Task: estimate the AM05+SOC result for IrGa<sub>2</sub> [Fm-3m].
Answer: lowest optical phonon at the zone centre (negative if imaginary) 171.7 cm⁻¹

Q: What does GGA-PBEsol give for cinnabar-type HgSe [P3121] (on the lattice of CdSe)?
A: The highest zone-centre vibration of the computed cell is 208.4 cm⁻¹.

Q: What does GGA-PBEsol give for BaZnOTe [Cmcm] (remark: doubtful)?
A: The electron effective mass is 0.20 electron masses.

Q: What does r²SCAN give for MgPO<sub>3</sub> [R-3]?
A: The lowest optical phonon at the zone centre (negative if imaginary) is -319.8 cm⁻¹, the mean electronic relative permittivity is 4.770, the long-wavelength refractive index (mean over directions) is 2.184 and the birefringence (extraordinary less ordinary index) is -0.082.

Q: What does r²SCAN give for Si<sub>5</sub>C [Imm2]?
A: The density of states within about 0.2 eV of the Fermi level is 0.044 states/eV per atom.

Q: What does GGA-PBEsol give for Na<sub>6</sub>Al<sub>2</sub>AsP<sub>3</sub> [Cm]?
A: The electron effective mass is 0.19 electron masses.

Task: estimate the r²SCAN result for Cu<sub>2</sub>Co<sub>2</sub>PtNi [P4/mmm] (+1% biaxial strain in the (001) plane) (remark: without LO-TO splitting).
Answer: highest zone-center phonon 272 cm⁻¹

Task: estimate the rMS-RPBEl result for Nb<sub>3</sub>V<sub>3</sub>Ir<sub>2</sub> [R32].
Answer: theoretical band gap 0.00 eV

Q: What does HSE give for Al<sub>2</sub>B<sub>3</sub>P<sub>4</sub>As [R3m]?
A: The electron effective mass is 0.37 electron masses.

Q: What does r²SCAN give for Zr2NbRh [P4/mmm] (on the lattice of Zr2NbAu)?
A: The density of states within about 0.2 eV of the Fermi level is 1.098 states/eV per atom, the mean Fermi velocity is 3.556 10⁵ m/s, the Drude plasma energy (mean over directions) is 4.853 eV, the Drude plasma energy (in the basal plane) is 5.118 eV, the Drude plasma energy (along c) is 4.274 eV and the resistivity times mean free path, ρλ (mean over directions) is 9.120 10⁻¹⁶ Ω m².

Q: What does HSE06+D3 give for BeS [P-3m1]?
A: The volume is 15.8 Å³ per atom.

Q: What does BEEF-vdW give for Hf<sub>2</sub>PSe<sub>2</sub> [R-3m]?
A: The theoretical band gap is 0.00 eV.